Calculated properties

r²SCAN predicts that monoclinic LaAuGa (C2/m) has an EFG tensor eigenvalue V_zz for La of 3.24 ×10²¹ V/m², an asymmetry parameter of the electric field gradient at La of 0.82, a magnitude of e²qQ/h at the La site of 16.2 MHz, a highest nuclear quadrupole resonance frequency of lanthanum of 3.21 MHz, an EFG tensor eigenvalue V_zz for Ga of 5.94 ×10²¹ V/m² and an asymmetry parameter of the electric field gradient at Ga of 0.24.
r²SCAN+U predicts that trigonal Ag6Mn3Cl14 (P3) has a distance between the nearest manganese and chlorine atoms of 2.33 angstrom and a distance between the nearest silver and chlorine atoms of 2.54 angstrom.